Simulation summary

With SevenNet-l3i5 (machine-learned potential), we obtain for Sc₂V₃Fe (space group No. 194) (at the lattice parameters of Sc₂Mn₃Fe) a C44 of 8.48 GPa, a Poisson's ratio (Voigt–Reuss–Hill average) of 0.474, an isotropic aggregate V_P of 5.601 km s⁻¹, a polycrystalline shear wave velocity of 1.235 km s⁻¹ and a Debye temperature from elastic wave velocities of 174.1 K.

With PBEsol+DMFT, we obtain for TaTiSi (space group P-62m) a computed band gap E_g of 0.00 eV.

Calculations on Rb2LaBiS4 (space group P2/m) (at 1 GPa) with sX-LDA yield a computed minimum direct band gap of 2.543 eV.

With r²SCAN, we obtain for Ag5PdAl (space group P1) (at 8 GPa) a mean atomic volume of 15.6 Å^3/atom.

With rVV10, we obtain for CBr3F (space group Pnma) an enthalpy of formation of -0.49 eV/atom.

Calculations on Pb₃Zn₄Se₇ (space group No. 8) with HSE06 yield an enthalpy of formation of -0.63 eV/atom.

With HSE06, we obtain for cubic GeTe (space group Fm-3m) (at 2 GPa) a computed minimum direct band gap of 0.358 eV.

Calculations on MnPd₂Ag (space group No. 123) (pressurized to 16 GPa) with HSE06 yield an electronic DOS in a window of about ±0.2 eV centered on the Fermi energy of 0.196 states/eV per atom, a near-E_F spin polarization of -3.64 % and a maximum local spin moment of 4.443 μ_B.

Calculations on Mn₃Sn (space group No. 194) (pressurized to 6 GPa) with HSE06 yield a magnetic moment of 2.59 μ_B/atom.

With HSE06+BSE, we obtain for montroydite (HgO) a median optical transition energy of 5.492 eV.

With r²SCAN+rVV10, we obtain for TiRhAgAl (space group No. 119) a mean atomic volume of 15.1 Å^3/atom.

Calculations on YTaGa (space group No. 129) with GGA-PBEsol yield an electronic DOS in a window of about ±0.2 eV centered on the Fermi energy of 0.755 states/eV per atom, a polycrystalline shear modulus in the Voigt-Reuss-Hill approximation of 41.51 GPa, a Young's modulus (Voigt–Reuss–Hill average) of 108.7 GPa, a C11 of 136.9 GPa, a C12 of 115.3 GPa and a C13 of 51.91 GPa.